{"formula": "Al(N(CH3)3)* → Al* + N(CH3)3* on the Mo(110) surface", "xc": "rev-vdW-DF2", "remark": "this method missed its lab check", "ETS − EIS, with the adsorbed reactant as initial state [eV]": 0.94}
{"formula": "elementary step cyclo[CH2CH2CHCHCH]* → CpH* + H* over Ru(10-15)", "xc": "RPBE//rev-vdW-DF2", "ETS − EIS, with the adsorbed reactant as initial state [eV]": 0.29}
{"formula": "elementary step C2H4* → CH2CH* + H* over the silicon-terminated (021) facet of C49-phase TiSi2 (axis convention a < c < b)", "xc": "r²SCAN+rVV10//rev-vdW-DF2", "remark": "the same calculation in rev-vdW-DF2 missed its lab check", "ETS − EIS, with the adsorbed reactant as initial state [eV]": 0.91, "ETS − E(gas-phase reactant) [eV]": -0.50}
{"formula": "elementary step CoH(PF3)* + * → CoH* + PF3* on Co(0001)", "xc": "rev-vdW-DF2", "remark": "this method missed its lab check; a ligand is bound by another atom than usual", "ETS − EIS, with the adsorbed reactant as initial state [eV]": 0.49}
{"formula": "SiBr2Cl2(ads) → SiBrCl2(ads) + Br(ads) on Si-terminated tetragonal MoSi2(112)", "xc": "rev-vdW-DF2", "remark": "this method missed its lab check", "ETS − EIS, with the adsorbed reactant as initial state [eV]": 0.41, "ETS − E(gas-phase reactant) [eV]": -0.08}
{"formula": "reaction cyclo[CH2CH2CH2CH2CH2]* → cyclo[CH2CH2CH2CH2CH]* + H* on Al-terminated γ-TiAl(110)", "xc": "rev-vdW-DF2", "remark": "this method missed its lab check", "ETS − EIS, with the adsorbed reactant as initial state [eV]": 1.41, "ETS − E(gas-phase reactant) [eV]": 1.05}
{"formula": "the reaction SiH3CH3* → SiH2CH3* + H* on Si-terminated NbSi2(10-12)", "xc": "rev-vdW-DF2", "remark": "this method missed its lab check", "ETS − EIS, with the adsorbed reactant as initial state [eV]": 0.03, "ETS − E(gas-phase reactant) [eV]": -0.82}
{"formula": "surface decomposition of CH3NH2* to CH2NH2* + H* on the Al termination of Al3Ti(110)", "xc": "r²SCAN+rVV10//rev-vdW-DF2", "remark": "the same calculation in rev-vdW-DF2 missed its lab check", "ETS − EIS, with the adsorbed reactant as initial state [eV]": 1.74, "ETS − E(gas-phase reactant) [eV]": 0.59}
{"formula": "reaction NiCp2* → Ni(cyclo[CCHCHCHCH])(Cp)* + H* on Ni/Si-terminated NiSi(111) precovered with 1.9 (Cp) per nm²", "case": "surface cell area 1.54 nm²", "xc": "optB88-vdW//rev-vdW-DF2", "remark": "the same calculation in rev-vdW-DF2 missed its lab check on clean surfaces' barriers", "ETS − EIS, with the adsorbed reactant as initial state [eV]": 1.04, "ΔETS relative to the clean surface (gas-phase reference for both) [eV]": 0.31}
{"formula": "the reaction NHNH* → NHN* + H* on Ir(211)", "xc": "optB88-vdW//rev-vdW-DF2", "remark": "the same calculation in rev-vdW-DF2 missed its lab check", "ETS − EIS, with the adsorbed reactant as initial state [eV]": 1.23, "ETS − E(gas-phase reactant) [eV]": -1.73}
{"formula": "reaction Ti(N(CH3)2)2(NH3)(Cp)* → Ti(N(CH3)2)2(NH2)(Cp)* + H* on N/Ti-terminated TiN(100)", "xc": "rev-vdW-DF2", "remark": "this method missed its lab check; the barrier may be too low, as DFT didn't follow the whole path", "ETS − EIS, with the adsorbed reactant as initial state [eV]": 0.96}
{"formula": "breakdown of SiFN(CH3)2 already adsorbed on Co/Si-terminated CoSi(100) into N(CH3)2* and SiF*", "xc": "rev-vdW-DF2", "remark": "this method missed its lab check", "ETS − EIS, with the adsorbed reactant as initial state [eV]": 1.04}